Ga2B2AsSb3 (R3m)
functional: MACE-MPA-0 (machine-learned potential)
C44: 28.38 GPa
ν_VRH: 0.310
empirically estimated Vickers hardness: 4.321 GPa
polycrystalline longitudinal sound velocity: 4.301 km/s
aggregate shear-wave velocity VS: 2.258 km/s
Debye characteristic temperature from elastic data: 267.4 K

MgLa3Y2 (P4/mmm)
functional: MACE-MPA-0 (machine-learned potential)
C44: 30.33 GPa
ν_VRH: 0.276
polycrystalline longitudinal sound velocity: 3.278 km/s
aggregate shear-wave velocity VS: 1.824 km/s
Debye characteristic temperature from elastic data: 186.9 K

InB4N5 (I-4m2)
functional: SevenNet-l3i5 (machine-learned potential)
C44: 116.8 GPa
ν_VRH: 0.235
polycrystalline longitudinal sound velocity: 9.137 km/s
aggregate shear-wave velocity VS: 5.375 km/s
Debye characteristic temperature from elastic data: 905.7 K

CuNiSn (P4/nmm)
functional: MACE-MPA-0 (machine-learned potential)
C44: 14.20 GPa
ν_VRH: 0.386
polycrystalline longitudinal sound velocity: 3.919 km/s
aggregate shear-wave velocity VS: 1.691 km/s
Debye characteristic temperature from elastic data: 227.7 K

CaYSe2 (P4/mmm)
functional: MACE-MPA-0 (machine-learned potential)
C44: 28.54 GPa
ν_VRH: 0.240
polycrystalline longitudinal sound velocity: 4.877 km/s
aggregate shear-wave velocity VS: 2.851 km/s
Debye characteristic temperature from elastic data: 322.3 K

SrHfNiAs2 (I-4m2)
functional: PET-OMat-S (machine-learned potential)
C44: 15.69 GPa
ν_VRH: 0.339
polycrystalline longitudinal sound velocity: 3.659 km/s
aggregate shear-wave velocity VS: 1.806 km/s
Debye characteristic temperature from elastic data: 215.8 K

Hf2PdAu (Fm-3m)
functional: DFT-HSE06
C44: 40.70 GPa
ν_VRH: 0.430

Cs2PbMnBr6 (P-3m1)
functional: DFT-PBEsol
C44: 2.18 GPa
largest atomic spin magnetic moment: 4.477 μ_B
ν_VRH: 0.294
polycrystalline longitudinal sound velocity: 1.864 km/s
aggregate shear-wave velocity VS: 1.008 km/s
Debye characteristic temperature from elastic data: 101.0 K